Calculated properties

| crystal | theory | result |
|---|---|---|
| cubic BP (110) on top of orthorhombic Ba3P4 (100) | r²SCAN+rVV10 with HSE06 band edges | valence band lineup (BP measured from Ba3P4) -0.493 eV; conduction band lineup (BP measured from Ba3P4) 0.387 eV |
| Fm-3m SrO(100) on Pmc21 AlInN2(110) [wurtzite (10-10)], fit 2 | r²SCAN+rVV10 with HSE06 band edges | valence band lineup (SrO measured from AlInN2) -1.14 eV; conduction band lineup (SrO measured from AlInN2) 1.12 eV |
| cubic BaO (100) on top of cubic SrO (100) | r²SCAN+rVV10 with HSE06 band edges | valence band lineup (BaO measured from SrO) 0.365 eV; conduction band lineup (BaO measured from SrO) -1.18 eV |
| cubic CrN (100) on top of tetragonal Hg2GeSe4 (001) | r²SCAN+rVV10 with HSE06 band edges | valence band lineup (CrN measured from Hg2GeSe4) 0.390 eV; conduction band lineup (CrN measured from Hg2GeSe4) 0.888 eV |